Computed values

[vdW-DF2] In6AlAs2Sb5 (space group Cm), neutral In vacancy (site 3 of 6), 42-atom cell (remark: doubtful): net spin magnetisation per cell = 0.361 μB, largest on-site spin moment = 0.026 μB
[HSE12s+SOC] YWC2 (space group Pnma), (110) surface, 4.3 Å film: vacuum work function = 3.7 eV
[r2SCAN] Co1 Cr1 P2 (space group #11), substitutional Fe impurity at the Co site, 25% Fe: electronic density of states near the Fermi level (within about 0.4 eV) = 0.686 states/eV per atom
[PBEsol] Ca1 Cr1 Mo1 O6 (space group #8): computed band-gap energy = 0.0 eV
[r2SCAN] Cl6 Cs1 Mn1 V1 (space group #149), (11-20) surface plane, 12.6 Å film: largest on-site spin moment = 4.551 μB
[PBEsol] Ag1 Ca6 Pd5 (space group #65), neutral vacancy on the Ca sublattice (next to 2 Ag, 6 Ca and 6 Pd), 36-atom cell, from the pure elements: defect formation energy = 1.6 eV
[AM05] Co1 O6 Sr3 Zn1 (space group #167), substitutional In impurity at the Zn site, 1 in 4 (remark: doubtful: it includes the strain energy of another functional's geometry): ΔE_sub = -0.5 eV
[HSE06] As1 O3 Sr1 (space group #12) (remark: doubtful): hole effective mass (harmonic mean over directions) = 0.602 m₀
[PBEsol] As1 Pd1 Zr1 (space group #157), neutral As antisite on the Pd site, 27-atom cell: electronic density of states near the Fermi level (within about 0.4 eV) = 0.522 states/eV per atom
[HSE06] Bi2 P1 Ti6, thin film exposing the (10-10) face, about 12 Å thick (on the ordered crystal's own axes), with Ta for the outermost Ti: vacuum work function = 4.0 eV
[AM05] Ba1 Hf2 O6 Pb1 (space group #44) (remark: doubtful: it includes the strain energy of another functional's geometry): formation energy from the elements = -2.9 eV per atom
[BLYP] Ge2 Zn2 Zr1 (space group #63), (110) surface plane, 11.2 Å film (remark: doubtful: it includes the strain energy of another functional's geometry): γ_surf = 0.6 J m⁻²
[PBEsol+DMFT] Pd2 Ta1 (space group #71), (010) surface plane, 3.8 Å film: max. long-lived d moment (PM state) = 0.026 μB, max. instantaneous d moment = 0.781 μB, quasiparticle mass renormalization = 1.024
[r2SCAN] Ti1 W6 (space group #148), (11-20) surface plane, 17.6 Å film: electronic density of states near the Fermi level (within about 0.2 eV) = 0.620 states/eV per atom
[PBEsol] ordered Cd0.5Hg0.5Te (space group #156), (11-20) surface plane, 4.6 Å film: EA = 3.4 eV
[HSE06] Rb2As2SSe3 (space group P1), Ge substituting for As (site 1 of 2), 1 in 8: unit cell dimension a = 6.774 Å, lattice constant b = 6.855 Å, c-axis lattice parameter = 7.035 Å, average distance from the dopant site to its 4 nearest neighbors = 2.495 Å, relative change in volume per atom = 0.848 %
[PBEsol] Al3 Fe1 Mn2 (space group #123), (101) surface plane, 8.1 Å film: electronic density of states near the Fermi level (within about 0.2 eV) = 0.828 states/eV per atom, DOS spin polarization near E_F = -54.39 %, largest on-site spin moment = 3.507 μB
[HSE12] Mo1 Nb1 V2 (space group #123): computed band-gap energy = 0.0 eV
[PET-OMAD-S+D3(BJ) (machine-learned potential)] Al2SiSe (space group I-42d): elastic stiffness constant C44 = 39.35 GPa, isotropic Poisson ratio (VRH) = 0.292, polycrystalline longitudinal elastic wave velocity v_l = 5.997 km/s, polycrystalline shear wave velocity = 3.250 km/s, Debye temperature Θ_D from the average sound velocity = 381.6 K
[HSE06] H1 Pd3 Tl1 (space group #221), neutral vacancy on the Pd sublattice, 40-atom cell: electronic density of states near the Fermi level (within about 0.4 eV) = 0.072 states/eV per atom
[r2SCAN] Ag2CuSnS4 (space group I-4), neutral Sn-on-Ag antisite (site 1 of 2), 32-atom cell, from the pure elements: defect formation energy = -0.8 eV
[r2SCAN] Cs1 Rh1 Se2 (space group #160), (11-20) surface plane, 3.9 Å film: γ_surf = 0.4 J m⁻²
[r2SCAN] SrRh2As2 (space group P21/c): shortest interatomic distance = 2.389 Å
[r2SCAN] ordered Sc0.5Ga0.25Al0.25N (space group #6), substitutional Zn impurity at the Ga site, 1 in 4: computed widest band gap in the vicinity of the Fermi level = 2.462 eV, computed occupied-unoccupied gap = 0.420 eV
[r²SCAN+SOC] O8 Sr6 Ta1 (space group #225): electronic density of states near the Fermi level (within about 0.4 eV) = 0.281 states/eV per atom
[mBJ] BN (space group F-43m), neutral F interstitial, 54-atom cell: net spin magnetisation per cell = 1 μB, largest on-site spin moment = 0.586 μB
[PBEsol] CuCoNiO4 (space group Imma), N substituting for O (next to 1 Co, 1 Cu and 2 Ni), 1 in 16: net spin magnetisation per cell = 0.997 μB, largest on-site spin moment = 0.201 μB
[LDA] Cd1 P1 Sb1 Sn1 (space group #9): formation energy from the elements = 0.0 eV per atom
[r2SCAN] Mo8 Nb3 W1 (space group #71): electronic density of states near the Fermi level (within about 0.4 eV) = 0.496 states/eV per atom
[PBEsol] ordered In0.4Al0.6P0.4As0.6 (space group #5), (100) surface plane, 4.5 Å film: vacuum work function = 4.9 eV
[PET-OMAD-S (machine-learned potential)] InAlBi2 (space group I-42d), (110) surface, 4.6 Å film: γ_surf = 0.3 J m⁻²
[PET-OMAD-S (machine-learned potential)] ordered Pb2CdSe2.5Te0.5 (space group #164): formation energy from the elements = -0.5 eV per atom